Computed values

Ca8Ir (Fm-3m, No. 225) by PET-OMat-S (machine-learned potential) => formation energy per atom -0.1 eV per atom